Calculated properties

LDA gives polar orthorhombic (Pca21) ZrO2 with Ga on 6.25% of the cation sites and compensating vacancies on 1.56% of the O sites ((111) thin film under 0% epitaxial strain, equal biaxial, one Zr30Ga2O63 SQS supercell, single-domain, Cartesian 1 along the longest lattice vector of the polar cell, 3 along +P with fluorite as the zero of polarization) (remark: not checked against measurements) a stiffness tensor element c11 of 348 GPa, a stiffness tensor element c22 of 391 GPa, a stiffness tensor element c33 of 389 GPa, a stiffness tensor element c23 of 137 GPa, a stiffness tensor element c13 of 120 GPa and a stiffness tensor element c12 of 149 GPa.
LAK on r²SCAN geometries predicts that a Zn atom (bonded to 4 O; 3.95 Å from the defect) at an O vacancy holding one H (charge +1; as H on metal; the missing O was bonded to 4 Zn; nearest metals Zn at 2.0 Å, Zn at 2.1 Å, Zn at 2.2 Å, Zn at 2.6 Å and Zn at 3.6 Å) in amorphous In-Zn oxide (In:Zn = 1:5) (remark: such values missed their lab check; a learned potential made the glass; includes a lasting rearrangement of the glass) has a ⁶⁷Zn NQCC (C_Q) of -21.2 MHz.
r²SCAN+rVV10 predicts that Mo(CO)6 on the hydroxylated (-111) facet of monoclinic-phase ZrO2 bearing 4.5 bridging OH nm⁻² (not dissociated, surface concentration 0.75E14 cm-2) has a total Bader charge summed over the adsorbate atoms, net of nuclear charge of -0.03 e and a vacuum level shift ΔE_vac due to adsorption of -0.23 eV.
LDA predicts that a rutile cell of 8 TiO2 formula units with 2 Ti replaced with Ga and 1 O atom removed (coherent (110) epitaxy on MoO2, most stable of the configurations tested, P1, ideal rutile setting with a ≤ b) (remark: not checked against measurements; for one orientation of the dopants; undoped rutile TiO2 comes out much too soft; includes local shifts around the defects) has a mean Ti polar displacement ⟨ua⟩ of 0.012 Å, an average b-axis polar displacement of titanium atoms of 0.051 Å and a mean polar displacement Δ_Ti along c of 0.059 Å.
RPBE//rev-vdW-DF2 predicts that MoO2F2* + SiH3* → MoO2F* + SiH3F* on Mo(110) (remark: this method puts whole depositions too far uphill) has a ΔE of reaction with adsorbates at infinite separation of -0.47 eV.
ωB97M-V//ωB97X-D3(BJ) predicts that the gas-phase dissociative ionization e⁻ + ZrF2(OH) → ZrF(OH) + F⁺ + 2 e⁻ (remark: not checked against measurements; a ground state's spin is unsure) has a thermodynamic threshold energy at 0 K of 24.41 eV.
r²SCAN-D4//ωB97X-D3(BJ) predicts that gas-phase dissociative attachment (e + Sb(SiH3)3 → SiH3 + Sb(SiH3)2⁻) (remark: not checked against measurements) has a thermodynamic threshold energy at 0 K of 0.35 eV.
ωB97X-D3(BJ) predicts that gaseous SnF2(OH)2⁻ (doublet, anion of: difluorodihydroxotin) has a distance between the central Sn atom and a coordinating F atom of 2.042 Å, a distance between the central Sn atom and a coordinating O atom of 1.999 Å, a F–Sn–F interatomic angle of 172 degrees, a smallest F–Sn–O bond angle of 90 degrees, a widest angle at tin between Sn–F and Sn–O bonds of 94 degrees and an O–Sn–O interatomic angle of 108 degrees.
HSE06 on r²SCAN+rVV10 geometries gives gadolinium-doped Hf0.5Zr0.5O2, monoclinic P21/c polymorph, 6.25% cation-site substitution, 1.56% of O sites vacant as compensation (cell and ions relaxed to zero stress, single Hf15Zr15Gd2O63 SQS cell) (remark: not checked against measurements; 4f levels left out) a calculated band gap (counting any defect levels) of 5.31 eV.
PBEsol + non-self-consistent spin-orbit coupling on rescaled r²SCAN geometries predicts that a free-standing 0.55 nm diameter [110] nanowire of Mo2N [I41/amd] (12 atoms per repeat, as Mo8N4) (remark: partly reconstructed from the ideal cut; functionals differ widely on its moments; its moments gain little, and may vanish with more k-points) has a broadened density of states at the Fermi level (EF in the band gap) of 0.387 states/(eV atom).
a collision-limit estimate on PBE0-D3(BJ) predicts that the gas-phase reaction SiMe3(NSi2H6) → SiMe3 + NSi2H6 (NSi2H6: disilylamido) (remark: not checked against measurements) has an upper bound on log10(k∞/s⁻¹) at 200 °C of -31.2, an upper bound on log10(k∞/s⁻¹) at 300 °C of -22.3 and an upper bound on log10(k∞/s⁻¹) at 400 °C of -16.1.
transition-state theory on r²SCAN+rVV10 predicts that the reaction Mo(C6H6)2 → C12H11Mo* + H* (by C-H scission) at a full inhibitor layer of (dimethylamino)trimethylsilane (bound by SiMe3(NMe2) → SiC5H14N* + ½ H2; 2.0 per nm²), less one molecule per cell, on bare W(110) (1.48 nm² cell, gas at 10 Pa) (remark: not checked against measurements; with estimated vibrations) has an Arrhenius activation energy for reaction from the adsorbed state (250 °C) of 0.10 eV, a log10 of the prefactor of the reaction from the adsorbed state in s⁻¹ at 250 °C of 13.1, a log10[k(250 °C)/s⁻¹] for the adsorbed precursor state reacting of 12.1 and a lg(k_rev/s⁻¹), T = 250 °C of 7.9.
LAK on r²SCAN geometries predicts that an O atom (neighbours Zn at 1.83 Å (which has 3 O), In at 2.16 Å (5 O), In at 2.21 Å (5 O); 3.89 Å from the defect) at an O vacancy (charge +1; the missing O was bonded to 3 In and 1 Ga; nearest metals In at 2.3 Å, Ga at 2.3 Å, In at 2.4 Å, In at 2.5 Å and In at 3.6 Å) in a-InGaZnO4 at a low density of 4.75 g/cm³ (remark: not checked against measurements; a learned potential made the glass; this form is never the stable one in HSE06) has an isotropic component of the ¹⁷O hyperfine tensor of -33.5 MHz, a ¹⁷O hyperfine coupling Axx (smallest-magnitude principal value) of -20.9 MHz, a ¹⁷O hyperfine coupling Ayy (intermediate-magnitude principal value) of -21.2 MHz and a principal value of A(¹⁷O) with the largest magnitude of -58.4 MHz.
r²SCAN predicts that an O atom (bonded to 2 In and 2 Ga; to 1 In and 2 Ga without the defect; 2.35 Å from the defect) at interstitial H (charge -1; as H on metal; nearest metals Ga at 1.7 Å, In at 2.0 Å, Ga at 3.3 Å, In at 3.3 Å and In at 3.4 Å) in amorphous In-Ga oxide (In:Ga = 1:1) (remark: not checked against measurements; a learned potential made the glass; usually not the lowest form at this charge; without the cell's charged background, about 0.2 eV higher per unit of positive charge; with the core hole its sign may differ) has an O 1s binding energy shift in the initial-state approximation, relative to the O mean in the pristine film of 0.11 eV and an initial-state contribution to the O 1s binding energy shift, referenced to the same atom with no defect present of -0.38 eV.
RPBE//PBE0-D3(BJ) predicts that the gas-phase reaction Ta((CH3)3CN)(N(CH3)2)3 → TaH((CH3)3CN)(N(CH3)2)2 + CH3NCH2 (remark: the same calculation in ωB97M-V missed its lab check on main-group barriers) has an activation enthalpy ΔH‡ at 298 K, one step of 186.9 kJ/mol.
r²SCAN+rVV10 predicts that the reaction Si-N + NH3 → Si-NH2 + H-N of one molecule with one Si-N bond in amorphous Si3N4 (at one 1.74 Å bond picked as typical, with the attacked Si bonded to 4 N, and the leaving N to 3 Si at angles of 109° and 130° to the bond) (remark: a learned potential made the glass; other bonds change too; the attacked bond doesn't fully break) has a reaction-energy zero-point correction ΔZPE (free gas and pristine glass as reference) of 0.16 eV.
r²SCAN on r²SCAN+rVV10 geometries predicts that tetragonal PbTiO3 with Nb replacing Ti at a head-to-tail 90° (101) domain wall (one defect per 89 Å² of domain wall, in charge state +1, at reduced coordinates (0.5, 0.5, 0.5) of the nonpolar parent cell) (remark: not checked against measurements; a lower bound) has an intrinsic domain-wall motion barrier (no defect) for the same wall area of 0.047 eV.
harmonic transition-state theory on r²SCAN+rVV10//rev-vdW-DF2 gives the reaction CH3N(C)CH2CNCH2* → CH3N(C)CH2CNCH* + H* on Co(0001) (remark: the same calculation in rev-vdW-DF2 missed its lab check on barriers; its magnetic state may differ from rev-vdW-DF2's) a base-10 logarithm of the forward reaction rate constant in s⁻¹ at 200 °C of 9.2, a base-10 logarithm of the forward reaction rate constant in s⁻¹ at 300 °C of 9.9, a base-10 logarithm of the forward reaction rate constant in s⁻¹ at 400 °C of 10.4 and a log₁₀(k_−1/s⁻¹), reverse step, per site with θ = 1 for each reacting adsorbate, T = 300 °C of 7.1.
HSE06 on r²SCAN geometries gives an O atom (bonded to 3 Ga at 1.83 to 1.90 Å) (the lower in coupling of 2 such) in Ga2O3 with an amorphous structure (defect-free, melt-quenched sample 4) (remark: such values missed their lab check; a learned potential made the glass) an electric quadrupole coupling constant C_Q of the O-17 nucleus of 5.12 MHz.
r²SCAN+rVV10 predicts that a vacuum-separated HfO2 (-111) slab containing 8 cation layers and constructed from the monoclinic structure (space group P21/c) (clean surface) (remark: not checked against measurements) has an average cation Bader charge in cation layer 1 from the surface (averaged over both surfaces) of 2.62 e, an average cation Bader charge in cation layer 2 from the surface (averaged over both surfaces) of 2.66 e, an average cation Bader charge in cation layer 3 from the surface (averaged over both surfaces) of 2.66 e and an average cation Bader charge in cation layer 4 from the surface (averaged over both surfaces) of 2.66 e.
r²SCAN ΔSCF gives a defect pair of germanium replacing aluminum and interstitial hydrogen in w-aluminum nitride (charge 0, atom: Al with 1 H at 1.80 Å and 4 N at 1.90 to 1.95 Å, 1.8 Å from the defect) (remark: such values missed their lab check, which had only other elements) an Al 2p core-electron binding energy shift (ΔCEBE) relative to the pristine lattice of -0.03 eV, an Al 2p BE shift due to initial-state effects, relative to the perfect lattice of 0.06 eV and a screening contribution to the Al 2p binding-energy shift with respect to the pristine crystal of -0.09 eV.
HSE06 on r²SCAN geometries gives tetragonal SnO2 (P42/mnm) doped with 8.6×10²⁰ cm⁻³ Sb (3.12% of the Sn sites) (neutral dopants on a regular lattice, r2SCAN cell of the dopant-free crystal, SOC off) (remark: not checked against measurements) a scattering potential of the dopant for conduction electrons (product of cell volume and r.m.s. matrix element, wave vector change 0.66 Å⁻¹, 1.28 eV from the band edge) of 120 eV Å³.
r²SCAN + Boltzmann transport with electron-phonon scattering predicts that LiMg2Tl [Fm-3m] (remark: this method missed its lab check; the lattice has imaginary phonons at 295 K in one or more functionals) has a phonon-limited electrical resistivity at 295 K of 28.6 μΩ-cm and an electron mean free path at 295 K, ρλ/ρph of 8.43 nm.
r²SCAN+rVV10 predicts that TiCl4 precursor or reactant on a fluorinated hexagonal wurtzite ZnO(10-10) surface with 11.9 fluorine atoms per nm² (coverage 0.75 per nm², reacted: split into TiCl3 (on F, O and Zn) and Cl (on Zn), 1 Ti-Cl bond opened) (remark: not checked against measurements; the surface is metastable, as it has a lower form; other products may be lower) has an adsorption energy of the reacted state relative to the gas-phase molecule (negative if exothermic) of -2.28 eV.
r²SCAN predicts that Zr on Ni's site in B2 NiAl [Pm-3m] (remark: not checked against measurements) has an isotropic elastic dipole (positive for lattice expansion) of 18.9 eV.
r²SCAN+rVV10 gives a top Hf atom (originally bonded to already come out onto the surface, 6.3 Å from its site, and has 6 F) carrying 1 Br (the surface has 1 F fewer) on F-covered monoclinic HfO2(-111), 18.3 F atoms/nm² (1.31 nm² supercell with the surface rebuilt) (remark: the surface has many rebuilt forms, and lower ones may exist; the surface is metastable, as it has a lower form) a Hf Bader charge of 2.74 e, an outward relaxation of the Hf atom of -0.01 Å, a shortest Hf-surface bond distance, d_min of 2.19 Å and a number of remaining Hf–surface bonds of 3.
r²SCAN+rVV10 gives the antipolar Pbca polymorph of HfO2 containing 6.25% niobium in its cation sublattice and 3.12% nitrogen in its anion sublattice (cell and ions relaxed to zero stress, single Hf30Nb2O62N2 SQS cell) an effective coordination number around Nb of 6.2, a mean bond length of niobium atoms of 2.058 Å, an effective coordination number around Hf of 6.9, a mean bond length of hafnium atoms of 2.135 Å, an effective coordination number around N of 2.9 and a mean bond length of nitrogen atoms of 2.018 Å.
r²SCAN-D4/SMD//B3LYP-D4 with no outer waters gives the aqueous conversion of [Cu(C6H5O2)(H2O)3]⁺ (square pyramidal, doublet, ligand bound by 1 phenolic O and 1 phenolic OH, protonated at coordinated phenolic O) to [Cu(C6H5O2)(H2O)4]⁺ (square pyramidal, doublet, ligand bound by 1 phenolic O, protonated at phenolic O) (balanced by liquid water; ligand, in any protonation state: catecholate) (remark: not checked against measurements) a standard free energy change ΔG° at 25 °C of -8.9 kJ/mol.
HSE06-D3//r²SCAN+rVV10 gives SO2 on the 2×1 reconstructed Si(100) surface terminated by one Cl per dimer atom (coverage 0.85 per nm², reacted: 1 of its O on 1 Si, its S on 1 Si, inserted into a surface bond, and in the surface 1 Si-Si bond opened) (remark: not checked against measurements; other products may be lower) an adsorption energy of the reacted state relative to the gas-phase molecule (negative if exothermic) of -0.33 eV.
r²SCAN gives a Zn atom (bonded to 4 O; 2.94 Å from the defect) at an O vacancy holding one H (charge +1; as H on metal; the missing O was bonded to 1 In and 3 Zn; nearest metals Zn at 1.6 Å, Zn at 2.3 Å, In at 2.3 Å, Zn at 2.9 Å and Zn at 3.6 Å) in amorphous In-Zn oxide (In:Zn = 1:2) (remark: such values missed their lab check; a learned potential made the glass; includes a lasting rearrangement of the glass) a ⁶⁷Zn NQCC (C_Q) of -30.6 MHz and a ηQ of 0.76.
r²SCAN+rVV10 predicts that antipolar Pbca-Hf0.5Zr0.5O2 with 6.25% of the host cations replaced by ytterbium and 1.56% of the oxygen sites left vacant to compensate (cell and ions relaxed to zero stress, single Hf15Zr15Yb2O63 SQS cell) has an effective coordination number around Yb of 6.4, a mean bond length of ytterbium atoms of 2.228 Å, an effective coordination number around Hf of 6.8, a mean bond length of hafnium atoms of 2.133 Å, an effective coordination number around Zr of 6.7 and a mean bond length of zirconium atoms of 2.146 Å.
PBE0-D3(BJ)//ωB97X-D3(BJ) gives the gas-phase dissociative electron attachment e⁻ + GeH2(NMe2) → GeH2⁻ + NMe2 (remark: not checked against measurements) a thermodynamic threshold energy at 0 K of 0.97 eV.